Ba(BF4)2 (I4/m)
functional: r²SCAN+rVV10
remark: without LO-TO splitting
highest optical phonon frequency at Γ: 1061 cm⁻¹

Th2Al (I4/mcm)
functional: r²SCAN+rVV10
ρ: 9.76 g cm⁻³
formation energy with respect to competing phases: -1 meV per atom
cohesive energy per atom: 5.73 eV/atom
DOS at E_F: 0.97 per eV per atom
experiment: density 9.63 g/cm³ (CuAl2 type (C16), calculated from measured cell, X-ray)